First-principles data

| Crystal | Symmetry | Case | Functional | Surface energy [J/m²] |
|---|---|---|---|---|
| NaGaSnN$_2$(0001) surface | P6$_3$mc | - | r2SCAN | 0.9 |
| NdInO$_3$ (neodymium indate) | P6$_3$cm | (21$\bar{3}$0) facet | r²SCAN+rVV10 | 1.2 |
| HfSn$_2$S$_4$(120) surface | Pbam | - | r²SCAN+rVV10 | 0.2 |
| Fe$_5$OsBe$_4$Si$_6$(114) surface | P4/mmm | treated as non-magnetic | PBEsol | 2.6 |